{"compound": "bare Ge(100), with buckled dimers (p(2×2))", "system": "W atom (in F4W; bonded to 4 F, and to 3 Ge of the surface) of the adsorbed product of the step WF5* → WF4* + F* (earlier: WF6 dissociates at its bond to F), coverage 0.78 per nm²", "method": "r²SCAN+rVV10", "remark": "the product may have lower forms", "shortest bond length W-F [Å]": 1.84, "longest bond length W-F [Å]": 1.93, "shortest bond length W-Ge (to the surface) [Å]": 2.62, "longest bond length W-Ge (to the surface) [Å]": 2.87, "height above the adsorbate-free surface's top heavy atom [Å]": 0.9}